First-principles data

The Taᵢ defect in rhombohedral perovskite LaAlO₃ was studied in DD-RSH-CAM (remark: this charge state isn't settled), where its d_min(Ta–O), q = +2 equals 1.92 Å, its d_min(Ta–O), q = +1 equals 2.03 Å, its d_min(Ta–O), q = 0 equals 2.03 Å and its d_min(Ta–O), q = -1 equals 2.12 Å.

Within HSE06, a Hf_Al-C_N pair in wurtzite AlN (charge -1, spin 1/2, about Cs symmetry, nucleus: Al with 4 N at 1.85 to 1.90 Å, 5.32 Å from the atom with the most spin, mean of 2 alike) (remark: the isotropic part lacks core polarization) is found to have a ²⁷Al Fermi contact coupling A_iso of 23.8 MHz and a ²⁷Al anisotropic hyperfine constant b (A∥ = a + 2b) of 1.04 MHz.

Within r2SCAN, an O atom (bonded to 1 Ga and 2 Zn; 1.85 Å from the defect) at interstitial H (charge +1; as a hydroxyl; nearest metals Ga at 2.4 Å, Ga at 2.4 Å, Zn at 2.5 Å, Zn at 2.6 Å and Zn at 2.9 Å) in Ga-Zn-O in the amorphous phase (Ga:Zn at. ratio 1:1) (remark: not checked against measurements; a learned potential made the glass; without the cell's charged background, about 0.2 eV higher per unit of positive charge; with the core hole its sign may differ) is found to have an initial-state O 1s core-level shift (CLS) from the mean O binding energy in the defect-free film of -0.05 eV and a defect-induced initial-state shift in the O 1s binding energy of the same atom of 0.35 eV.

A surface Co atom (bonded to 9 Co, and to C of the adsorbate; 0.1 Å above the adsorbate-free surface's top heavy atom; one of 3 alike) beside reacted COS (split into CO (on Co) and S (on Co)) on adsorbate-free Co(0001) (coverage 1.19 per nm²) was studied in r²SCAN+rVV10 (remark: other products may be lower), where its minimum Co–Co bond length equals 2.45 Å, its longest Co-Co bond distance equals 2.49 Å and its Co–C bond length to the adsorbate equals 1.96 Å.

Within r2SCAN, the 13 O atoms (those within 4 Å of the defect) at an O vacancy (charge +2; the missing O was bonded to 1 In and 2 Ga; nearest metals In at 2.4 Å, Ga at 2.5 Å, Ga at 2.6 Å, Ga at 2.8 Å and Ga at 3.2 Å) in amorphous In-Ga oxide (In:Ga = 1:2) (remark: not checked against measurements; a learned potential made the glass; includes a lasting rearrangement of the glass; without the cell's charged background, about 0.2 eV higher per unit of positive charge) is found to have a mean initial-state ΔE_B(O 1s) relative to the same atoms with no defect of 0.09 eV.

Within r²SCAN+rVV10, a Ga dangling bond (backed by three N) near the interface of SiO2 on the polar faces of GaN (0.7 Å into the GaN from interface 1, the Ga face, (0001), of GaN against SiO2, total charge 0, reaction: among the atoms of Ga-H + H2O, a step that breaks Ga-H and O-H and forms Ga-O, Ga-H and H-H) (remark: one path at one site in one model; not checked against measurements) is found to have an initial-state energy relative to the isolated neutral passivated site and gas-phase H₂O of -1.71 eV and an energy of the final state with respect to the neutral passivated site alone and a free H₂O molecule of -0.79 eV.

Within r2SCAN, interstitial H (charge 0; as H on metal; nearest metals Zn at 1.8 Å, In at 2.2 Å, In at 2.8 Å, In at 3.0 Å and Zn at 3.1 Å) in amorphous In-Zn oxide (In:Zn = 5:1) (remark: not checked against measurements; a learned potential made the glass; the structure isn't a minimum in HSE06; this form is never the stable one in HSE06) is found to have an RMS field spread σ_B of the whole In, Ga and H EPR hyperfine pattern about its center of gravity of 27.5 mT, an rms width of the whole ESR spectrum from In, Ga and H hyperfine coupling with the dominant nucleus omitted of 14.4 mT and an unpaired-spin participation ratio relative to the cell size (about 170 atoms) of 0.032.

Within harmonic transition-state theory on RPBE//rev-vdW-DF2, (CH₃)₃CNH₂* dissociation to CH₃C(CH₂)(CH₃)NH₂* and H* on the Rh(111) surface with 1.9 preadsorbed EtCp ligands per nm² (1.57 nm² cell) (remark: any barrier to entering the layer is left out; may be too fast, as any rise to the separated fragments isn't counted) is found to have a log10 of the reactive sticking coefficient at 300 °C, neglecting site blocking by the layer of -16.5.

Within DD-RSH-CAM, Ga on Bi's site in BiSbTe3 [P2/m] (an ordered alloy) (remark: a further charge may be stable; a charge may not be stable; a lower state may be missing; this method missed its lab check) is found to have a lowest stable charge state of -2 e.

a 2-atom Mn cluster on bare C54-TiSi₂(001) was studied in r²SCAN+rVV10 (remark: the thin slab distorts; the surface is metastable, as it has a lower form; this method missed its lab check; reactions weren't searched for, so a lower one may exist), where its relative energy of the surface-bond-cleaving geometry versus the lowest-lying intact geometry equals -1.45 eV.

A surface O atom (bonded to Hf, and to Si of the adsorbate; level with the adsorbate-free surface's top heavy atom) beside the adsorbed product of the step O-SiH2(NHtBu)* + H2O → O-SiH2(OH)* + tBuNH2 (earlier: SiH2(NHtBu)2 binds at O-H and loses NHtBu as tBuNH2) on hydroxylated monoclinic HfO2(-111), with 2.3 terminal OH and 2.3 bridging OH per nm² (coverage 0.76 per nm²) was studied in r²SCAN+rVV10 (remark: the product may have lower forms), where its oxygen–hafnium bond length equals 2.02 Å and its O–Si bond length to the adsorbate equals 1.64 Å.

Within binary-encounter-Bethe (BEB) theory on G0W0 levels//ωB97X-D3(BJ), gaseous Co(C2H4) (name: (ethylene)cobalt) (remark: not checked against measurements; a ground state's spin is unsure; spin-contaminated) is found to have a maximum total EI cross section of 10.7 Å² and an electron energy at which the ionization cross section peaks of 82 eV.